Calculated properties

Calculations on a substitutional technetium dopant in diamond cubic elemental silicon (Fd3̄m, #227) (charge 0, spin 1/2, about D2d symmetry, nucleus: Si with 3 Si at 2.36 Å and 1 Tc at 2.37 Å, 2.37 Å from the atom with the most spin, mean of 4 alike) with r2SCAN on HSE06 geometries yield a local spin population from Voronoi analysis of -0.009 electrons.